DFT results

[DFT-r2SCAN] Th5Pt4Cd [Pmmm]: magnetic moment per atom = 0.00 Bohr magnetons per atom
[r2SCAN+rVV10] BaY2S4 [P-4m2]: magnetic moment per atom = 0.00 Bohr magnetons per atom